{"formula": "Ca3GeN3", "sg": "R-3", "xc": "RS-DDH", "theoretical electronic gap between occupied and empty levels [eV]": 1.492}
{"formula": "θ-Al2Cu", "sg": "I4/mcm", "case": "(101) surface, 3.8 Å film", "xc": "GGA-PBEsol", "mean density of states in a window of roughly ±0.2 eV centred on E_F [states/eV per atom]": 0.548}
{"formula": "trinickel silicide", "sg": "I4/mmm", "case": "(100) surface plane, thickness t = 5.2 Å", "xc": "r²SCAN", "surface energy σ [J/m2]": 2.38}
{"formula": "Mn₅Rh", "sg": "P6̄2m", "case": "(101̄0) surface plane, thickness t = 11.3 Å", "xc": "HSE06", "theoretical E_g [eV]": 0.00}
{"formula": "Mo₂S₃Te", "sg": "Pmc2₁", "case": "2D slab, 1-layer", "xc": "r2SCAN+rVV10", "mean nearest-neighbour (NN) spacing [Å]": 2.451, "distance between the outermost atomic planes [Å]": 3.481, "length of lattice vector a [Å]": 3.261, "lattice parameter b [Å]": 5.613}
{"formula": "ScZrZn₂", "sg": "P4/mmm", "case": "(110) surface plane, thickness t = 6.9 Å", "xc": "HSEsol+SOC", "theoretical E_g [eV]": 0.00}
{"formula": "wolframite-type iron orthovanadate", "case": "(001) surface plane, thickness t = 9.5 Å", "xc": "HISS", "remark": "not the ground state", "electron affinity (EA) [eV]": 5.27}
{"formula": "VTi3C3N", "sg": "R3m", "case": "(11-20) surface, 6.0 Å film", "xc": "HSE06", "mean density of states in a window of roughly ±0.2 eV centred on E_F [states/eV per atom]": 0.315}
{"formula": "RhAl₃", "sg": "Pnma", "xc": "PET-OMat-S (machine-learned potential)", "E_f [eV/atom]": -0.64}
{"formula": "AlTe", "sg": "Fm-3m", "xc": "GGA-PBEsol", "mean density of states in a window of roughly ±0.4 eV centred on E_F [states/eV per atom]": 0.416}
{"formula": "TiNiSb", "sg": "F4̄3m", "case": "(110) surface plane, thickness t = 10.4 Å", "xc": "GGA-PBEsol", "surface energy σ [J/m2]": 1.26}
{"formula": "Hf₂Se₃", "sg": "R3̄", "case": "neutral H in an interstitial position, supercell of 30 atoms, under selenium-rich conditions", "xc": "LDA", "remark": "doubtful: it includes the strain energy of another functional's geometry", "formation enthalpy [eV]": -0.20}
{"formula": "Fr₂LiInCl₆", "sg": "Fm3̄m", "case": "substitutional Zn on the In site, 1-in-4 replacement", "xc": "GGA-PBEsol", "remark": "doubtful: the moment doesn't fit the electron count, so bands are partly filled on this k-mesh", "total magnetic moment per cell [Bohr magnetons]": 0.506, "maximum local spin moment [Bohr magnetons]": 0.054}
{"formula": "BaSrSbCl", "sg": "R3m", "xc": "PET-MAD-S 1.6 (machine-learned potential)", "Voigt–Reuss–Hill shear modulus [GPa]": 13.66, "aggregate Young's modulus Y (VRH) [GPa]": 34.58, "Voigt-Reuss-Hill Poisson ratio ν_VRH": 0.266, "aggregate compressional wave velocity V_P [km s⁻¹]": 3.194, "polycrystalline transverse sound velocity [km s⁻¹]": 1.804, "Debye temperature (elastic) [K]": 178.0}
{"formula": "Rb₂BaSn₂Se₄", "sg": "C2/m", "xc": "r²SCAN", "length of lattice vector a [Å]": 18.55, "lattice parameter b [Å]": 4.296, "lattice parameter c [Å]": 8.926}
{"formula": "FrPbCO3F", "sg": "P-6m2", "case": "(11-20) surface, 5.4 Å film", "xc": "GGA-PBEsol", "electron affinity (EA) [eV]": 1.80}
{"formula": "Hg₂Zn₂S₃Te", "sg": "Pm", "case": "substitutional Al on the Zn site (site 2 of 4), 1-in-8 replacement", "xc": "PET-OMAD-S (machine-learned potential)", "energy of substitution [eV]": -0.36}
{"formula": "TiMo2RuN4", "sg": "P-3m1", "case": "O substituting for N (next to 3 Mo and 3 Ti), 1 in 16", "xc": "AM05", "remark": "doubtful: the cells may differ in a second way, such as a distortion that only some of them made, so their differences needn't come from the stated change", "mean density of states in a window of roughly ±0.4 eV centred on E_F [states/eV per atom]": 0.613}
{"formula": "In₂SnSe", "sg": "I4̄2d", "case": "(110) surface plane, thickness t = 4.5 Å", "xc": "GW (G0W0 from PBEsol)", "theoretical E_g^dir [eV]": 2.361}
{"formula": "MnCo₃B₂", "sg": "Fmm2", "case": "neutral Co antisite on the B site, 36-atom host supercell, chemical potentials taken from the elemental phases", "xc": "MACE-MPA-0 (machine-learned potential)", "formation enthalpy [eV]": 2.53}
{"formula": "MnCuGa", "sg": "P6̄m2", "xc": "PET-OMat-S (machine-learned potential)", "bulk modulus K [GPa]": 101}
{"formula": "TaSi2", "sg": "P3212", "case": "Mg substituting for Ta, 1 in 9", "xc": "GGA-PBEsol", "energy of substitution [eV]": 2.66}
{"formula": "MnCr₂SnO₆", "sg": "R3", "case": "substitutional Ni on the Cr site (site 2 of 2), 1-in-8 replacement", "xc": "SOGGA", "theoretical width of the largest electronic gap close to E_F [eV]": 0.553, "theoretical electronic gap between occupied and empty levels [eV]": 0.000}
{"formula": "Ti3Ni3PtBi4", "sg": "Cm", "xc": "HSE06", "mean bond length at the Pt site for 7-fold coordination [Å]": 2.674, "mean bond length at the Ni site for 7-fold coordination [Å]": 2.581}
{"formula": "Pt₈Ge", "sg": "I4/mmm", "case": "(001) surface plane, thickness t = 4.0 Å", "xc": "GGA-PBEsol", "remark": "doubtful", "mean density of states in a window of roughly ±0.2 eV centred on E_F [states/eV per atom]": 1.323}
{"formula": "TiNbCAs", "sg": "P-3m1", "case": "neutral C-on-Ti antisite, 32-atom cell", "xc": "HSE06", "mean density of states in a window of roughly ±0.4 eV centred on E_F [states/eV per atom]": 0.277}
{"formula": "Zr₂CrN₃", "sg": "Immm", "case": "(010) surface plane, thickness t = 9.0 Å", "xc": "HISS", "theoretical E_g [eV]": 0.00}
{"formula": "Ta₂WSn", "sg": "Ama2", "xc": "WC", "E_f [eV/atom]": -0.02}
{"formula": "Gd₃CuSnS₇", "sg": "P6₃", "case": "neutral S vacancy defect (site 3 of 3), calculated in a cell of 24 atoms", "xc": "GGA-PBEsol", "maximum change in position of a host atom [Å]": 0.356}
{"formula": "K₆AsBi", "sg": "P6̄m2", "case": "(112̄0) surface plane, thickness t = 8.9 Å", "xc": "WC", "theoretical E_g [eV]": 0.00}
{"formula": "SrMgGaGe₂", "sg": "I4̄m2", "case": "neutral Mg vacancy defect, 25-atom host supercell, chemical potentials taken from the elemental phases", "xc": "r²SCAN", "formation enthalpy [eV]": 1.22}
{"formula": "CrGa₂AlO₆", "sg": "R3", "case": "substitutional Pt on the Cr site, 1-in-4 replacement", "xc": "GGA-PBEsol", "total magnetic moment per cell [Bohr magnetons]": 10, "maximum local spin moment [Bohr magnetons]": 2.507}